Computed values

| formula | space group | case | functional | remark | E_vac − E_CBM [eV] | expt. |
|---|---|---|---|---|---|---|
| diantimony tritelluride | R-3m | sheet, number of layers: 2 | HSE06+D3(BJ) | - | 4.28 | - |
| InGaAlAs3 | Imm2 | (100) surface, 8.3 Å film | TPSS | - | 3.93 | - |
| LiSbF2Br2 | Pmn21 | (100)-oriented surface, t_film = 3.9 Å | PBE0@PBE | - | 3.01 | - |
| orthorhombic diantimony triselenide | Pnma | sheet, 1 layer thick | TPSS | - | 4.37 | Sb2Se3 (Pnma): electron affinity 4.15 eV |
| MoSSe | Cm | sheet, number of layers: 2 | HSE06@PBE | doubtful | 3.34 | - |
| MoSeTe | P-3m1 | sheet, 2 layers | RPBE | - | 3.39 | - |
| zincblende gallium monophosphide | F-43m | (110)-oriented surface, t_film = 17.3 Å | PBEsol+D3(BJ) | - | 4.36 | electron affinity 3.45 eV (single crystal, (110) face, cleaved surface, approximate preliminary value, photoemission) |
| NaCl-type barium monoselenide | - | (110)-oriented surface, t_film = 9.4 Å | DFT (PBE) | - | 2.01 | BaSe (cubic, Fm-3m): electron affinity 0.95 eV (298 K) |
| hexagonal gallium monotelluride | P63/mmc | sheet, number of layers: 4 | PBE+D3(BJ) | - | 4.22 | - |
| Sb8Se6TeS5 | - | sheet | hybrid DFT (HSE06) | - | 4.25 | - |
| Cd3HgTe4 | Cm | (010) surface, 6.9 Å film | DFT (PBEsol) | - | 3.79 | - |
| indium mononitride | - | (10-10) film, around 12 Å in thickness | HSE06@PBE | - | 5.13 | - |
| chromic chloride | - | sheet | DFT (PBEsol) | - | 4.72 | - |
| InSbSeTe2 | R3m | sheet, number of layers: 2 | DFT (r2SCAN) | doubtful | 4.18 | - |
| Si3C2Ge | C2221 | (110)-oriented surface, t_film = 4.5 Å | DFT (PBE) | - | 4.02 | - |
| rhombohedral tetraaluminium tricarbide | - | (11-20)-oriented surface, t_film = 8.3 Å | PBE+D3(BJ) | - | 3.76 | - |
| InGaAlSb3 | Imm2 | (100)-oriented surface, t_film = 8.9 Å | HSE06@PBE | - | 3.70 | - |
| Mo2S2SeTe | - | molybdenum-site iron (Fe_{Mo}) (next to 3 S, 2 Se and 1 Te) in a sheet, with 8.33% iron | DFT (PBEsol) | doubtful | 4.02 | - |
| GaAlS3 | C2/m | (001)-oriented surface, t_film = 13.8 Å | DFT (PBE) | - | 5.10 | - |
| Pb4SSe2Te | Cm | sheet, number of layers: 2 | rev-vdW-DF2 | doubtful | 3.70 | - |
| hafnium(IV) oxide | Pca21 | (100)-oriented surface, t_film = 5.2 Å | vdW-DF-cx | - | 3.24 | HfO2 (phase not stated): electron affinity 2.7 eV |
| Ga2PAs | P3m1 | (11-20)-oriented surface, t_film = 3.9 Å | HSE06@PBE | - | 3.49 | - |
| MgCdSe2 | I-42d | (110)-oriented surface, t_film = 4.2 Å | DFT (PBE) | - | 3.43 | - |
| Ga2Al2P3As | Cm | (010)-oriented surface, t_film = 9.8 Å | DFT (PBE) | - | 3.95 | - |
| InGaSSe | R3m | sheet, number of layers: 4 | HSE06@PBE | doubtful | 5.48 | - |
| rhombohedral dibismuth triselenide | - | sheet, 1 layer thick | DFT (LDA) | - | 5.36 | - |
| Sb4Se3Te3 | Pm | sheet, number of layers: 2 | PBE+D3(BJ) | doubtful | 4.81 | - |
| Sr2PdO3 | Immm | (100) surface, 3.6 Å film | DFT (PBE) | - | 1.26 | - |
| CaMg2Sb2 | P-3m1 | (0001)-oriented surface, t_film = 7.6 Å | HSE06@PBE | - | 2.14 | - |
| cinnabar-type cadmium(II) telluride | P3221 | (10-10)-oriented surface, t_film = 5.3 Å | DFT (PBE) | - | 4.15 | CdTe (cubic, F-43m): electron affinity 4.28 eV |
| rocksalt yttrium(III) nitride | Fm-3m | (001)-oriented surface, t_film = 9.7 Å | DFT (PBEsol) | - | 3.07 | - |
| indium monoantimonide-I | - | (110)-oriented surface, t_film = 4.7 Å | revPBE | - | 3.62 | electron affinity 4.59 eV (single crystal, (110) face, photoelectric threshold minus gap) |